r2SCAN+rVV10 run on wurtzite AlN(0001) film sandwiched between two Mo(110) electrodes under short-circuit boundary conditions, 8 cation planes thick, bcc Mo strained to fit the film, abrupt single-domain model, polarized from bottom to top, with one N moved from the film's outermost layer into the electrode at the top interface, one per 42 Å², neutral cell, planes counted from the interface that the polarization points away from (remark: not checked against measurements) finished: defect-induced band shift relative to the Fermi level in cation plane 7 = -0.72 eV, defect-induced band shift relative to the Fermi level in cation plane 8 = -0.31 eV
r2SCAN+rVV10 run on MFM capacitor at V = 0 (film: Pca21 Hf₀.₅Zr₀.₅O₂ (001), both electrodes: Pt (110)), 8 cation planes thick, ordered alloy, fcc Pt strained to fit the film, abrupt single-domain model, polarization counted from cubic fluorite, polarized from bottom to top, with one O vacancy in the outermost layer at the top interface, one per 79 Å², neutral cell, planes counted from the interface that the polarization points away from (remark: not checked against measurements; the electrode is strained by up to 5.7%; an electrode reconstructed) finished: defect-induced band shift relative to the Fermi level in cation plane 7 = -0.17 eV, defect-induced band shift relative to the Fermi level in cation plane 8 = -0.09 eV